First-principles data

H3PO4 (phosphoric acid) (Cm) | r²SCAN+D3(BJ) | calculated bandgap energy: 6.6 eV
As2 In3 P1 (P-3m1) | PET-OMat-S (machine-learned potential) | bulk modulus K: 57 GPa
Fe1 Li1 Nb1 Sn1 (F-43m), -0.5% (001) biaxial strain | HSE06 | D_calc: 8.184 g/cm^3 | average distance from each atom to its closest neighbor: 2.625 Å | shortest Nb–neighbor distance in the first coordination shell: 2.625 Å | maximum distance from Nb to its first-shell neighbors: 2.625 Å | lattice strain perpendicular to the (001) planes: 0.385 %
Ba2ZnCd (Imm2) | PBEsol | Fermi-surface average of vF: 3.734 10⁵ m/s
In4 S1 Se3 Te2 (R3m), cell parameters taken from Sb4SSe3Te2 | TASK | density of states N(E) averaged over approximately EF ± 0.2 eV: 0.080 states/eV per atom
F3 In1 Ni1 (Pm-3m) | r²SCAN0 | calculated bandgap energy: 4.3 eV
Cs2 Hg1 S4 Sn1 (C2) | rSCAN | conduction-band effective mass: 0.42 m_e
In3 Pd12 Sn1 (P4/mmm) | PBEsol | density of states N(E) averaged over approximately EF ± 0.4 eV: 0.728 states/eV per atom